Calculated properties

Calculations on Gd7ScMo6O30 in R-3 with r²SCAN+U yield a D$_{calc}$ of 6.79 g/cc and a signed distance to the hull of all other phases (positive above) of 37 meV/atom. Calculations on rhombohedral Au$_4$Sn in R$\bar{3}$m with vdW-DF-cx yield a D$_{calc}$ of 16.34 g/cc, a signed distance to the hull of all other phases (positive above) of 46 meV/atom and a D(E$_F$) of 0.29 per eV per atom. With r²SCAN, we obtain for orthorhombic Ba$_4$Ge$_4$O$_{11}$ in Pmc2$_1$ a D$_{calc}$ of 4.96 g/cc, a signed distance to the hull of all other phases (positive above) of 53 meV/atom and a cohesive energy per atom of 5.31 eV per atom. With r²SCAN, we obtain for orthorhombic Ca$_2$HgAs$_2$ in Cmc2$_1$ a D$_{calc}$ of 5.64 g/cc, a signed distance to the hull of all other phases (positive above) of 6 meV/atom and a cohesive energy per atom of 3.10 eV per atom. With r²SCAN, we obtain for MoPt2 in C2/m (no spin) a D$_{calc}$ of 17.78 g/cc, a cohesive energy per atom of 6.05 eV per atom and a D(E$_F$) of 0.54 per eV per atom. With r²SCAN, we obtain for trigonal BaGa$_2$H in P3m1 a D$_{calc}$ of 5.35 g/cc, a signed distance to the hull of all other phases (positive above) of 77 meV/atom, a cohesive energy per atom of 3.00 eV per atom and a D(E$_F$) of 0.08 per eV per atom. Calculations on hexagonal Mg$_3$B$_5$C in P$\bar{6}$2m with r²SCAN yield a D$_{calc}$ of 2.82 g/cc, a signed distance to the hull of all other phases (positive above) of 2 meV/atom, a cohesive energy per atom of 5.03 eV per atom and a D(E$_F$) of 0.10 per eV per atom. With r²SCAN+rVV10, we obtain for orthorhombic Ge$_7$Se$_8$ in Amm2 a D$_{calc}$ of 4.73 g/cc, a signed distance to the hull of all other phases (positive above) of 33 meV/atom and a cohesive energy per atom of 3.55 eV per atom. When Fe3Si (Fm-3m) is measured, the density is 7.15 g/cm³ (gupeiite). Calculations on cubic Fe$_3$Si in Fm$\bar{3}$m with r²SCAN yield a D$_{calc}$ of 7.31 g/cc, a signed distance to the hull of all other phases (positive above) of 15 meV/atom, a cohesive energy per atom of 4.87 eV per atom and a D(E$_F$) of 0.69 per eV per atom. Calculations on monoclinic PtPSCl in Pc with r²SCAN yield a D$_{calc}$ of 5.20 g/cc, a signed distance to the hull of all other phases (positive above) of -52 meV/atom and a cohesive energy per atom of 4.07 eV per atom. Calculations on rhombohedral Sc$_2$SnTe in R$\bar{3}$m with r²SCAN+rVV10 yield a D$_{calc}$ of 5.48 g/cc, a signed distance to the hull of all other phases (positive above) of 41 meV/atom, a cohesive energy per atom of 4.63 eV per atom and a D(E$_F$) of 0.19 per eV per atom. Experiment gives Hf2AlC (P63/mmc) a density of 9.94 g/cm³ (theoretical density from lattice parameters). With r²SCAN, we obtain for Hf$_2$AlC MAX phase in P6$_3$/mmc a D$_{calc}$ of 9.94 g/cc, a signed distance to the hull of all other phases (positive above) of 24 meV/atom, a cohesive energy per atom of 6.75 eV per atom and a D(E$_F$) of 0.27 per eV per atom.